First-principles data

melt-quenched amorphous InGaZnO4 (quench rate 3 K/ps), O atom (bonded to 2 Ga and 1 Zn at 1.82 to 1.95 Å), defect-free, quenched sample 5 | r2SCAN with semicore states (remark: such values missed their lab check; a learned potential made the glass) | ¹⁷O quadrupole coupling constant (C_Q): 5.10 MHz